Computed values

tetragonal Al2GeMgN4 (I-42m) was studied in DFT-PBEsol, where its GH equals 98.86 GPa, its Young's modulus E in the Hill approximation equals 250.7 GPa, its c11 equals 262.9 GPa, its c12 equals 129.9 GPa and its c13 equals 150.2 GPa.

Within DFT-PBEsol, trigonal Ba2CdF6 (P-3m1) is found to have a GH of 28.68 GPa, a Young's modulus E in the Hill approximation of 75.71 GPa, a c11 of 94.53 GPa, a c12 of 44.33 GPa and a c13 of 60.92 GPa.

Within DFT-PBEsol, Ge2HfO4 (P42/mbc) is found to have a GH of 22.35 GPa, a Young's modulus E in the Hill approximation of 60.38 GPa, a c11 of 71.98 GPa, a c12 of 69.01 GPa and a c13 of 38.75 GPa.

Within PET-OMAD-S (machine-learned potential), monoclinic In2SSe2 (Cm) is found to have a GH of 12.99 GPa, a Young's modulus E in the Hill approximation of 32.79 GPa, a VRH Poisson's ratio of 0.262, a speed of sound (longitudinal, polycrystalline) of 2.826 km s⁻¹, a transverse elastic wave velocity in the polycrystal of 1.605 km s⁻¹ and a Debye temperature from elastic constants of 175.7 K.

tetragonal HgMgP4Pb2 (I-4) was studied in PET-MAD-S 1.6 (machine-learned potential), where its GH equals 21.84 GPa, its Young's modulus E in the Hill approximation equals 58.04 GPa, its c11 equals 73.10 GPa, its c12 equals 48.63 GPa, its c13 equals 47.56 GPa and its c33 equals 74.58 GPa.

monoclinic ordered La2Se0.75S2.25 (Pm) was studied in MACE-MPA-0+D3(BJ) (machine-learned potential), where its GH equals 34.70 GPa, its Young's modulus E in the Hill approximation equals 89.83 GPa, its largest normal-mode wavenumber at the simulation cell's Brillouin-zone center equals 287.9 cm-1, its ΔE_mix vs. Pnma La2S3 and Pnma La2Se3 equals 1.248 meV per atom, its VRH Poisson's ratio equals 0.294 and its speed of sound (longitudinal, polycrystalline) equals 4.678 km s⁻¹.

Within PET-MAD-S 1.6 (machine-learned potential), monoclinic Ag4Al3InMg2Sr2 (Cm) is found to have a GH of 26.23 GPa, a Young's modulus E in the Hill approximation of 67.29 GPa, a largest normal-mode wavenumber at the simulation cell's Brillouin-zone center of 283.6 cm-1, a ΔE_mix vs. P-3m1 SrMgAg2In2 and P-3m1 SrMgAg2Al2 of 3.566 meV per atom, a VRH Poisson's ratio of 0.283 and a speed of sound (longitudinal, polycrystalline) of 4.111 km s⁻¹.

Within PET-MAD-S 1.6 (machine-learned potential), orthorhombic MoSi6TaW (Fmm2) is found to have a GH of 159.8 GPa, a Young's modulus E in the Hill approximation of 369.6 GPa, a VRH Poisson's ratio of 0.156, a speed of sound (longitudinal, polycrystalline) of 6.784 km s⁻¹, a transverse elastic wave velocity in the polycrystal of 4.330 km s⁻¹ and a Debye temperature from elastic constants of 593.3 K.

Within DFT-PBEsol, LiCa2NS (P4/mmm) is found to have a GH of 51.03 GPa, a Young's modulus E in the Hill approximation of 122.3 GPa, a c11 of 164.2 GPa, a c12 of 35.47 GPa and a c13 of 21.34 GPa.

orthorhombic InS3Sb (Pmn21) was studied in PET-OMAD-S+D3(BJ) (machine-learned potential), where its GH equals 13.67 GPa, its Young's modulus E in the Hill approximation equals 35.59 GPa and its VRH Poisson's ratio equals 0.302.

Within DFT-PBEsol, trigonal BiCdCl6Cs (P312) is found to have a GH of 4.76 GPa, a Young's modulus E in the Hill approximation of 12.82 GPa, a c11 of 25.86 GPa, a c12 of 15.31 GPa and a c13 of 10.09 GPa.

orthorhombic HgS2SeTeZn3 (Pmm2) was studied in PET-OMat-S (machine-learned potential), where its GH equals 21.73 GPa, its Young's modulus E in the Hill approximation equals 57.23 GPa, its largest normal-mode wavenumber at the simulation cell's Brillouin-zone center equals 287.1 cm-1, its ΔE_mix vs. Pmm2 HgZn3SeTe3 and Pmm2 HgZn3SeS3 equals 18.49 meV per atom, its VRH Poisson's ratio equals 0.317 and its speed of sound (longitudinal, polycrystalline) equals 3.804 km s⁻¹.

Within PET-MAD-S 1.6+D3(BJ) (machine-learned potential), Fr6O2IBr (P-6m2) is found to have a GH of 3.56 GPa, a Young's modulus E in the Hill approximation of 9.53 GPa, a largest normal-mode wavenumber at the simulation cell's Brillouin-zone center of 332.4 cm-1, a ΔE_mix vs. P63/mmc Fr3OI and P63/mmc Fr3OBr of 1.333 meV per atom, a VRH Poisson's ratio of 0.338 and a speed of sound (longitudinal, polycrystalline) of 1.516 km s⁻¹.

LaCu2Si3 (P6/mmm) was studied in MACE-MPA-0 (machine-learned potential), where its GH equals 29.61 GPa, its Young's modulus E in the Hill approximation equals 80.40 GPa, its c11 equals 118.8 GPa, its c12 equals 85.03 GPa, its c13 equals 61.29 GPa and its c33 equals 205.4 GPa.

Ti2Ni5Pd (I4/mmm) was studied in EAM (force field), where its GH equals 42.03 GPa, its Young's modulus E in the Hill approximation equals 113.4 GPa, its largest normal-mode wavenumber at the simulation cell's Brillouin-zone center equals 327.5 cm-1, its ΔE_mix vs. Pm-3m TiNi3 and Pm-3m TiPd3 equals 33.19 meV per atom, its VRH Poisson's ratio equals 0.349 and its speed of sound (longitudinal, polycrystalline) equals 4.797 km s⁻¹.

Within PET-OMAD-S (machine-learned potential), cubic ordered InSb0.25P0.75 (P-43m) is found to have a GH of 27.65 GPa, a Young's modulus E in the Hill approximation of 71.36 GPa, a largest normal-mode wavenumber at the simulation cell's Brillouin-zone center of 297.3 cm-1, a ΔE_mix vs. F-43m InP and F-43m InSb of 36.98 meV per atom, a VRH Poisson's ratio of 0.290 and an empirically predicted hardness HV of 4.176 GPa.